First-principles data

- gallium zinc oxide (amorphous, 1 Ga per 2 Zn), Ga atom (neighbours O at 1.85, 1.87 and 1.95 Å; nearest metal Zn at 2.81 Å; 1.97 Å from the defect) with the most spin in its sphere at an O vacancy holding one H (charge 0; as H on metal; the missing O was bonded to 2 Ga and 1 Zn; nearest metals Zn at 1.9 Å, Ga at 2.0 Å, Ga at 2.0 Å, Zn at 2.5 Å and Ga at 3.3 Å): HSE06 on r2SCAN geometries (remark: a learned potential made the glass; it may ionize in a larger cell; this form is never the stable one in HSE06) s contribution to the local spin moment in the PAW sphere 0.125 electrons, p component of the local spin magnetization in the PAW sphere 0.112 electrons, d spin density integrated over the atom's PAW sphere 0.013 electrons